{"compound": "4H-SiC", "system": "arsenic atom occupying a silicon lattice site (AsSi) (site 2 of 2), 1/16 substitution", "method": "HSE06", "remark": "doubtful: it includes the strain energy of another functional's geometry", "substitutional energy [eV]": 3.9}
{"compound": "La4Ir3Cu", "space_group": "Pmm2, #25", "method": "r2SCAN", "cell parameter a [Å]": 4.028, "b-axis length [Å]": 4.360, "c-axis length [Å]": 11.04}